Simulation summary

1. TiVMoCo [P4mm, no. 99]: PBEsol volume 13.4 Å³ per atom
2. VNi [P4/mmm, no. 123]: MEAM (force field) volume 12.4 Å³ per atom
3. KNaZnSe₂ [C2/c, no. 15]: r²SCAN+D3(BJ) volume 27.0 Å³ per atom
4. Hf₄AgPd₃Cu₄ [I4mm, no. 107]: PBEsol volume 15.8 Å³ per atom